Computed values

Q: What does DFT-LDA give for tetragonal Rb2BaTa2O7 (No. 139)?
A: The volume is 15 A^3/atom.

Q: What does r2SCAN+rVV10 give for orthorhombic Sc5Sb2Te2 (No. 64)?
A: The calculated band gap Eg is 0.0 eV.